First-principles data

At the optB88-vdW level, the Hf(Ba) defect (site 1 of 3) in hexagonal perovskite Ba5Ta4O15 (1 in 5) (remark: doubtful: it includes the strain energy of another functional's geometry) shows a substitution energy E_sub of 4.13 eV.